{"compound": "F_i defect in amorphous In-Ga-Zn oxide, cation ratio In:Ga:Zn = 3:1:1", "system": "fluoride site at q = -1, bond lengths F–In 2.20 and 2.23 Å, F–Zn 2.25 Å, E_F at the CBM, relative to ½F2", "method": "DD-PBE0", "remark": "a learned potential made the glass; not checked against measurements; one site in one model", "formation energy of the defect in the -1 charge state [eV]": -2.94}
{"compound": "CHCCHC adsorbed on Si-terminated HfSi(210) (axes b < c < a)", "method": "optB88-vdW//rev-vdW-DF2", "remark": "the same calculation in rev-vdW-DF2 missed its lab check", "formation energy ΔE_f with respect to gaseous CH4 and H2 [eV]": 5.09}